Relaxed structures from a DFT study of the reaction H2* → 2 H* on Mo(110) precovered with 1.7 PhMe per nm²

They can include metastable forms and reference structures, such as a clean host or a free molecule. Learned potentials proposed many of the starting structures, and made any amorphous part.

A slab (C21H24Mo100), relaxed in rev-vdW-DF2 with the first 50 atoms held:
145
Lattice="13.6343 0 0 -4.5448 12.8545 0 0 0 25" pbc="T T F"
Mo 0 0 6
Mo 2.727 0 6
Mo 5.454 0 6
Mo 8.181 0 6
Mo 10.907 0 6
Mo -0.909 2.571 6
Mo 1.818 2.571 6
Mo 4.545 2.571 6
Mo 7.272 2.571 6
Mo 9.998 2.571 6
Mo -1.818 5.142 6
Mo 0.909 5.142 6
Mo 3.636 5.142 6
Mo 6.363 5.142 6
Mo 9.089 5.142 6
Mo -2.727 7.713 6
Mo 0 7.713 6
Mo 2.727 7.713 6
Mo 5.454 7.713 6
Mo 8.181 7.713 6
Mo -3.636 10.284 6
Mo -0.909 10.284 6
Mo 1.818 10.284 6
Mo 4.545 10.284 6
Mo 7.272 10.284 6
Mo 0.909 1.286 8.226
Mo 3.636 1.286 8.226
Mo 6.363 1.286 8.226
Mo 9.089 1.286 8.226
Mo 11.816 1.286 8.226
Mo 0 3.856 8.226
Mo 2.727 3.856 8.226
Mo 5.454 3.856 8.226
Mo 8.181 3.856 8.226
Mo 10.907 3.856 8.226
Mo -0.909 6.427 8.226
Mo 1.818 6.427 8.226
Mo 4.545 6.427 8.226
Mo 7.272 6.427 8.226
Mo 9.999 6.427 8.226
Mo -1.818 8.998 8.226
Mo 0.909 8.998 8.226
Mo 3.636 8.998 8.226
Mo 6.363 8.998 8.226
Mo 9.089 8.998 8.226
Mo -2.727 11.569 8.226
Mo 0 11.569 8.226
Mo 2.727 11.569 8.226
Mo 5.454 11.569 8.226
Mo 8.181 11.569 8.226
Mo 8.186 0.011 10.447
Mo -0.899 2.571 10.436
Mo 4.543 2.561 10.44
Mo 0.924 5.147 10.444
Mo 6.367 5.134 10.444
Mo 9.079 5.159 10.449
Mo -0.009 7.704 10.45
Mo 8.19 7.717 10.443
Mo 1.814 10.292 10.442
Mo 6.363 12.845 10.438
Mo 2.731 0.001 10.475
Mo 13.618 0.007 10.454
Mo 1.811 2.583 10.454
Mo 7.248 2.571 10.467
Mo 9.991 2.576 10.477
Mo -1.807 5.14 10.463
Mo 3.648 5.128 10.474
Mo -2.727 7.712 10.469
Mo 2.714 7.724 10.459
Mo 5.466 7.7 10.454
Mo -3.632 10.284 10.453
Mo -0.899 10.27 10.451
Mo 4.54 10.288 10.465
Mo 7.277 10.28 10.46
Mo 0.932 12.852 10.465
Mo 3.639 1.303 12.558
Mo 6.359 1.286 12.587
Mo 9.094 1.252 12.567
Mo 2.739 3.838 12.584
Mo 10.88 3.87 12.582
Mo -0.907 6.426 12.575
Mo 1.814 6.416 12.58
Mo 10.015 6.425 12.592
Mo 4.497 6.469 12.603
Mo -1.834 9.007 12.596
Mo 3.697 8.965 12.61
Mo 6.372 9.013 12.587
Mo 9.085 9.003 12.589
Mo -2.732 11.551 12.568
Mo 5.467 11.566 12.568
Mo 8.202 11.558 12.594
Mo 11.831 1.281 12.685
Mo 0.01 3.834 12.679
Mo 8.208 3.83 12.748
Mo 5.464 3.878 12.71
Mo 7.281 6.419 12.676
Mo 0.908 9.009 12.684
Mo 2.716 11.557 12.689
Mo 0.933 1.272 12.759
Mo -0.019 11.585 12.753
C 11.937 2.951 14.596
C 5.703 5.662 14.589
C 2.486 9.752 14.585
C 12.994 0.736 14.832
C 6.723 3.436 14.85
H 4.817 6.293 14.846
H 3.376 9.127 14.846
C 0.04 9.959 14.828
C 0.673 1.356 14.945
C 11.779 1.516 14.87
C 0.757 2.801 14.916
C -0.416 3.615 14.864
H 11.047 3.568 14.856
C 8.049 4.032 14.931
C 5.516 4.231 14.882
C 8.154 5.481 14.861
C 6.987 6.306 14.864
C 1.197 9.092 14.86
C 2.659 11.177 14.879
C 0.162 11.407 14.942
C 1.486 11.991 14.915
H 6.642 2.407 15.221
H 9.102 5.926 15.189
H -0.912 9.528 15.169
H 8.377 12.544 15.16
H 6.125 0.168 15.269
H 9.639 1.421 15.258
H 1.683 3.251 15.28
H -0.408 4.6 15.336
H 7.021 7.305 15.303
H 3.584 11.531 15.338
H 1.478 0.792 15.424
H 1.94 7.118 15.366
H -0.647 11.965 15.419
H 8.831 3.481 15.456
H 3.468 4.381 15.534
H 0.188 7.34 15.628
H 5.983 12.771 15.604
C 10.592 1.015 15.653
H 4.164 2.741 15.69
C 1.168 7.838 15.698
C 4.382 3.817 15.786
H 10.665 1.311 16.718
H 4.628 4.029 16.845
H 1.363 8.07 16.763
